* o-Hf0.5Zr0.5O2(100) on a-SiO2, Hf atom (bonded to 5 O at 1.94 to 2.32 Å and 1 Zr at 3.38 Å; 1.8 Å from the defect's centre; 1.5 Å into the orthorhombic Hf0.5Zr0.5O2 from the interface) at an O vacancy (charge -2; 1.8 Å into the orthorhombic Hf0.5Zr0.5O2 from the interface) in a stack: PBEsol ΔSCF on HSE06 geometries (remark: atoms' shifts narrowly missed their lab check; one small model of the interface; the alloy is an ordered stand-in; the frozen core made Hf's shifts 21% too large in test molecules) Hf 4f core-level shift (CLS) referenced to the same atom in the defect-free cell -1.63 eV, Hf 4f core-level shift in the initial-state approximation, with respect to the same atom in the absence of the defect -0.86 eV, final-state (screening) contribution to the Hf 4f binding energy shift relative to the same atom in the defect-free structure -0.77 eV
* gas-phase dissociative electron attachment e⁻ + BH(OEt) → B(OEt)⁻ (as loosely held pieces) + H: B2GP-PLYP-D3(BJ)//ωB97X-D3(BJ) (remark: not checked against measurements) thermochemical threshold E_th(0 K) 1.51 eV